CuFe4Sc5 [P4/mmm, no. 123]
functional: HSE06
remark: doubtful: the cell isn't fully relaxed
average DOS within approximately ±0.2 eV of the Fermi level: 0.641 states/eV per atom
DOS spin polarization near EF: -14.35 %
largest local magnetic moment (spin contribution): 3.241 Bohr magnetons

Mn2Ag2MgO6 [R-3, no. 148]
functional: HSE12s
largest local magnetic moment (spin contribution): 3.170 Bohr magnetons

CdGe2Br6 [C2/m]
functional: HSE06
remark: doubtful: it includes the strain energy of another functional's geometry
E_f: -0.75 eV per atom

In4AlP3Bi2 [I-4m2, no. 119]
functional: vdW-DF2
B0: 36 GPa

NbSi2C3 [P3m1, no. 156], under 3 GPa pressure
functional: MS2
average DOS within approximately ±0.4 eV of the Fermi level: 0.216 states/eV per atom

Fe4HfSrGe4 [C2/m, no. 12]
functional: LDA
magnetic moment: 0.62 μ_B/atom

NiPdPt2Co2 [P4mm, no. 99], (001) biaxial strain, ε = -0.75%
functional: LDA
average DOS within approximately ±0.2 eV of the Fermi level: 1.146 states/eV per atom
DOS spin polarization near EF: -51.98 %
largest local magnetic moment (spin contribution): 1.846 Bohr magnetons

Co2Ir3 [Cmmm, no. 65]
functional: r²SCAN
magnetic moment: 0.92 μ_B/atom

CsCl3 [R-3m]
functional: r²SCAN
remark: without LO-TO splitting
highest Γ-point phonon frequency: 268 cm⁻¹

AlCoMn2 [F-43m, no. 216], (110) biaxial strain, ε = +1.5%
functional: HSE06
magnetic moment: 2.02 μ_B/atom
measured: unstrained AlCoMn2 (inverse Heusler, F-43m): saturation moment per atom 0.5 μB

InCs2Cl5 [P4/mmm, no. 123], -0.5% axial strain in the [100] direction
functional: HSE06+BSE
lowest direct exciton binding energy: 1.344 eV
n at 589 nm including e–h interaction: 1.792

TiMoS4 [P-6m2], -1% biaxial strain in the (0001) plane
functional: r2SCAN+D3(BJ)
average DOS within approximately ±0.2 eV of the Fermi level: 0.236 states/eV per atom
strain energy per atom: 3.201 meV atom⁻¹
mean in-plane normal stress in the tension-positive convention: -2.623 GPa